compound; case; method; remark; critical defect concentration for a 10% drop in κL at 300 K [per cm³]; critical defect concentration for a 50% drop in κL at 300 K [per cm³]
cubic boron arsenide; interstitial Zn (Zn_{i}), charge state +2, free-carrier scattering neglected; r²SCAN + T-matrix and Boltzmann transport; this method missed its lab check on dopants that give free carriers; 3.6e+17; 3.9e+18